Computed values

Within HSE06 ΔSCF on r2SCAN geometries, Nb replacing Zr (Nb_Zr) in monoclinic ZrO2 (charge +1, atom: Zr with 7 O at 2.05 to 2.24 Å, 3.9 Å from the defect) (remark: such values missed their lab check, which had only other elements) is found to have a core-level Zr 3d binding-energy shift (relative to the perfect crystal) of 0.27 eV.

A Zr atom (bonded to 1 H at 1.99 Å and 7 O at 2.07 to 2.44 Å; bonded to the added H; 3.6 Å into the orthorhombic Hf0.5Zr0.5O2 from the interface) at interstitial H (charge -1; 3.4 Å into the orthorhombic Hf0.5Zr0.5O2 from the interface) in a stack of o-Hf0.5Zr0.5O2(100)/a-SiO2 heterostructure was studied in HSE06 ΔSCF (remark: atoms' shifts narrowly missed their lab check; one small model of the interface; the alloy is an ordered stand-in), where its core-level Zr 3d binding-energy shift (relative to the same atom without the defect) equals -0.64 eV.

Au replacing Hf (Au_Hf) in monoclinic HfZrO4 [Pc] (polar orthorhombic phase, Hf and Zr in alternate (001) planes, charge -3, atom: Zr with 7 O at 2.04 to 2.31 Å and 1 Au at 2.84 Å, 2.8 Å from the defect) was studied in PBEsol ΔSCF on r2SCAN geometries (remark: such values missed their lab check, which had only other elements), where its core-level Zr 3d binding-energy shift (relative to the perfect crystal) equals -0.59 eV.

Within HSE06 ΔSCF on r2SCAN geometries, the complex formed by B replacing Si and Zr replacing Si (B_Si–Zr_Si) in low quartz (SiO2) (charge -1, atom: Zr with 4 O at 1.89 to 1.97 Å, part of the defect) (remark: such values missed their lab check, which had only other elements) is found to have a core-level Zr 3d binding-energy shift (relative to Zr on Si's site at charge 0) of -1.20 eV.

A Zr atom (bonded to 6 O at 1.97 to 2.25 Å; 6.0 Å into the amorphous ZrO2 from the interface) in a stack of non-crystalline ZrO2 layer over a non-crystalline Al2O3 underlayer was studied in PBEsol ΔSCF on HSE06 geometries (remark: atoms' shifts narrowly missed their lab check; one small model of the interface), where its core-level Zr 3d binding-energy shift (relative to the mean line inside the amorphous ZrO2) equals -0.14 eV, its initial-state part of the Zr 3d shift (relative to the mean line inside the amorphous ZrO2) equals -0.16 eV and its final-state (screening) part of the Zr 3d shift (relative to the mean line inside the amorphous ZrO2) equals 0.02 eV.